We ran DFT-r2SCAN on interstitial O at the Σ5 (210)[001] symmetric tilt grain boundary in diamond-cubic Si (most stable site, charge 0, one solute atom per 0.99 nm²) and found that its shortest O-Si distance from the solute is 1.65 Å and its Voronoi volume of the O solute is 19.5 Å³.